Simulation summary

Within LDA, RuPtAl2 (space group P4/mmm, no. 123) is found to have a density of states within about 0.2 eV of the Fermi level of 0.174 states/eV per atom and a mean Fermi velocity of 7.565 10⁵ m/s.

Y4CdAuZn2 (space group Pmm2, no. 25) was studied in SOGGA, where its density of states within about 0.2 eV of the Fermi level equals 0.895 states/eV per atom.

CSi7 (space group P-4m2) (+1.5% uniaxial strain along [110]) was studied in GFN1-xTB (tight binding), where its density of states within about 0.2 eV of the Fermi level equals 0.035 states/eV per atom, its energy relative to the unstrained cell equals 1.363 meV/atom and its uniaxial stress, positive in tension equals 1.600 GPa.

Within HSE06, AgCuIn4 (space group C2/m, no. 12) is found to have a density of states within about 0.2 eV of the Fermi level of 0.292 states/eV per atom.

Ni3P2 (space group P-4m2, no. 115) (+3% axial strain along [100] at fixed cross-section) was studied in optB88-vdW, where its density of states within about 0.2 eV of the Fermi level equals 0.767 states/eV per atom.

VWMoSe6 (space group P3m1, no. 156) (lattice fixed to that of NbWMoSe6) was studied in rVV10, where its density of states within about 0.2 eV of the Fermi level equals 0.172 states/eV per atom, its spin polarisation near the Fermi level equals -58.87 %, its shear modulus (Hill average) equals 26.74 GPa, its Young's modulus (Hill average) equals 66.27 GPa, its elastic constant C11 equals 142.4 GPa and its elastic constant C12 equals 38.17 GPa.

Within PBEsol, FePt2Ag (space group P4/mmm) is found to have a density of states within about 0.2 eV of the Fermi level of 0.663 states/eV per atom, a mean Fermi velocity of 5.111 10⁵ m/s, a spin polarisation near the Fermi level of -33.03 %, a largest spin moment on one atom of 2.909 μB, a magnetocrystalline anisotropy (positive for an easy axis) of 0.962 meV/atom and a magnetocrystalline anisotropy per volume (positive for an easy axis) of 10.59 MJ/m³.

Within LDA, Ge3Se2S (space group Amm2, no. 38) (biaxial ε_∥ = +1.6%, (001) plane) is found to have a density of states within about 0.2 eV of the Fermi level of 0.069 states/eV per atom.

Zr2CoNiSi2 (space group C2/m) was studied in r2SCAN, where its density of states within about 0.2 eV of the Fermi level equals 0.534 states/eV per atom, its shear modulus (Hill average) equals 110.9 GPa, its Young's modulus (Hill average) equals 276.0 GPa, its Poisson's ratio (Hill average) equals 0.244, its longitudinal speed of sound in a polycrystal equals 6.992 km/s and its transverse speed of sound in a polycrystal equals 4.067 km/s.

Within PBEsol, ZrRh4Ga3 (space group R-3m) (-2% biaxial strain in the (0001) plane) is found to have a density of states within about 0.2 eV of the Fermi level of 0.514 states/eV per atom, an energy relative to the unstrained cell of 11.22 meV/atom and a mean in-plane stress, positive in tension of -6.072 GPa.

Within LAK, Ta7Ni (space group I4/mmm) is found to have a density of states within about 0.2 eV of the Fermi level of 0.702 states/eV per atom.

Ta5Ti3 (space group P4/mmm, no. 123) was studied in r²SCAN-L, where its density of states within about 0.2 eV of the Fermi level equals 1.902 states/eV per atom.